First-principles data

compound  symmetry  case  theory  remark  surface energy [J/m²]
La4AuAg2Ga  R-3m  (10-10) surface, 7.6 Å film  PET-OMAD-S (machine-learned potential)  -  0.84
LaPdAuAg  R3m  (11-20) facet, 4.6 Å thick film  hybrid DFT (HSE06)  doubtful: it includes the strain energy of another functional's geometry  0.93
ZrW4Mo5  P4/mmm  (110) surface, 8.9 Å film  PET-MAD-S 1.6 (machine-learned potential)  -  2.99
InAl4P4As  R3m  (11-20) surface, 4.0 Å film  DFT (r2SCAN)  -  0.72